zinc-blende magnesium sulfide | r2SCAN | calculated least direct gap: 4.14 eV